Crystal  Space group  Case  Theory  Remark  Result  lab value
NbWMo2Co12  Imm2  neutral Mo-on-Co antisite (site 1 of 6), 32-atom cell, from the pure elements  r2SCAN meta-GGA  -  ΔE_f 1.09 eV  -
(11-20)-oriented IrRhZn4Si2 surface  P-6m2, No. 187  4.0 Å film  HISS  doubtful: it includes the strain energy of another functional's geometry  specific surface energy 1.72 J/m^2  -
FrCdCl3  Pm-3m, No. 221  Cd-site Li, 1 in 8  SCAN+rVV10  -  max. atomic spin moment m_s 0.040 μB  -
Ta3TiC2Sn2  P3m1, No. 156  neutral Ta self-interstitial, 32-atom cell, from the pure elements  DFT-LDA  doubtful: it includes the strain energy of another functional's geometry  ΔE_f 5.74 eV  -
Na3TeF  R-3m, No. 166  Te-site Sb, 1 in 7  r2SCAN meta-GGA  -  total spin moment m_s of the cell 0.999 μB; max. atomic spin moment m_s 0.270 μB  -
(110)-oriented VNi surface  P4/mmm, No. 123  5.3 Å film  DFT (PBEsol)  -  specific surface energy 2.91 J/m^2  -
FeCo3Pd3  Imm2  -  r2SCAN meta-GGA  doubtful: it relaxed to a cell whose proportions differ from the given one's by over 8%  volume 13.1 Å³/atom  -
In4Bi  C2/m  (010) surface, 9.4 Å film  HSE06 hybrid DFT  doubtful: it includes the strain energy of another functional's geometry  specific surface energy 0.34 J/m^2  -
Ti2Cr2C3N  R-3m  (11-20) surface, 4.4 Å film  r2SCAN meta-GGA  -  calculated band gap 0.00 eV  -
BaBi2O6  Fddd, No. 70  -  r2SCAN meta-GGA  -  calculated minimum direct band gap 1.615 eV  BaBi2O6 (P-31m): optical gap = 1.93 eV (diffuse reflectance)
AsPSe3  C2/m  -  rev-vdW-DF2  -  enthalpy of formation -0.03 eV atom⁻¹  -
Th3P4-type Th3Sb4  -  neutral Th vacancy, 28-atom cell, Sb-rich  r2SCAN meta-GGA  doubtful  ΔE_f 1.89 eV  -